Calculated properties

| crystal | case | functional | remark | Hf 4f7/2 chemical shift referenced to the hafnium atom bonded to 4 I in the free HfI₄ molecule [eV] | Hf 4f7/2 BE shift, initial-state part (reference: Hf bonded to 4 I in gas-phase HfI₄) [eV] | final-state component ΔE_final of the Hf 4f7/2 shift from Hf bonded to 4 I in HfI₄ gas [eV] |
|---|---|---|---|---|---|---|
| hydroxylated monoclinic HfO2(-111), with 2.3 terminal OH and 2.3 bridging OH per nm² | Hf atom (in HHfI2O; bonded to O and 2 I, and to 3 O of the surface) of the adsorbed product of the step O-HfI3* + H2O → O-HfI2(OH)* + HI (earlier: HfI4 binds at O-H and loses I as HI), coverage 0.76 per nm² | r2SCAN ΔSCF on r2SCAN+rVV10 geometries | not checked against measurements; the product may have lower forms; less sure for a transition metal in a compound | -1.43 | -0.95 | -0.48 |